Calculated properties

TiNi2Si6 [Immm] by r²SCAN → lattice parameter a 3.648 Å, unit cell dimension b 6.505 Å, c-axis length 10.65 Å, crystallographic density D_x 4.388 g/cm^3, mean nearest-neighbor separation 2.379 Å, shortest Si nearest-neighbour distance 2.326 Å
Nb11W [Immm] by r²SCAN → lattice parameter a 4.642 Å, unit cell dimension b 9.303 Å, c-axis length 9.898 Å, crystallographic density D_x 9.369 g/cm^3, mean nearest-neighbor separation 2.821 Å, shortest W nearest-neighbour distance 2.805 Å
TaNb2Co8Al [R3m], spins ferromagnetic by GGA-PBEsol → lattice parameter a 4.665 Å, c-axis length 22.87 Å, crystallographic density D_x 10.00 g/cm^3, mean nearest-neighbor separation 2.441 Å
MnRu5Si4 [P4/mmm] by r²SCAN (remark: not the ground state) → lattice parameter a 2.922 Å, c-axis length 14.78 Å, crystallographic density D_x 8.851 g/cm^3, mean nearest-neighbor separation 2.497 Å
SrAg6Sn2 [P4/mmm] by GGA-PBEsol → lattice parameter a 4.595 Å, c-axis length 9.068 Å, crystallographic density D_x 8.433 g/cm^3, mean nearest-neighbor separation 2.847 Å
Rh3IrAl4 [P4/mmm], -2% biaxial strain in the (110) plane by r²SCAN → lattice parameter a 2.972 Å, c-axis length 11.70 Å, crystallographic density D_x 9.786 g/cm^3, mean nearest-neighbor separation 2.527 Å, shortest Al nearest-neighbour distance 2.523 Å, longest Al bond length in the first coordination shell 2.604 Å
HfTiVSe6 [Cm], -1.5% uniaxial strain along [010] by r2SCAN+D3(BJ) → lattice parameter a 13.75 Å, unit cell dimension b 3.518 Å, c-axis length 8.704 Å, crystallographic density D_x 6.219 g/cm^3, mean nearest-neighbor separation 2.551 Å, shortest Hf nearest-neighbour distance 2.606 Å
Hf8NiCu3 [P4/mmm] by r²SCAN → lattice parameter a 3.156 Å, c-axis length 21.98 Å, crystallographic density D_x 12.73 g/cm^3, mean nearest-neighbor separation 2.809 Å
Ta2Mo4C3 [C2/m] by r²SCAN → lattice parameter a 10.88 Å, unit cell dimension b 3.071 Å, c-axis length 7.134 Å, crystallographic density D_x 11.14 g/cm^3, mean nearest-neighbor separation 2.129 Å, β (conventional cell) 102.0 degrees
VNi5Cu2 [I4/mmm], +2.4% biaxial strain in the (001) plane by r²SCAN → lattice parameter a 3.642 Å, c-axis length 13.33 Å, crystallographic density D_x 8.855 g/cm^3, mean nearest-neighbor separation 2.454 Å, shortest Ni nearest-neighbour distance 2.447 Å, longest Ni bond length in the first coordination shell 2.575 Å
ordered MgGeP1.5As0.5 [Pm], -1% uniaxial strain along [001] by r²SCAN → lattice parameter a 6.842 Å, unit cell dimension b 8.155 Å, c-axis length 6.819 Å, crystallographic density D_x 3.292 g/cm^3, mean nearest-neighbor separation 2.368 Å, shortest Ge nearest-neighbour distance 2.223 Å
K3SiH7 [P4/mbm] by r²SCAN → lattice parameter a 7.447 Å, c-axis length 5.489 Å, crystallographic density D_x 1.663 g/cm^3, mean nearest-neighbor separation 2.013 Å